Calculated properties

According to vdW-DF-cx, a neutral Cd-on-Te antisite (site 2 of 7) in Cd6HgTe7 [R3m] (42-atom cell, from the pure elements) (remark: doubtful: it includes the strain energy of another functional's geometry) has a defect formation energy of 3.30 eV.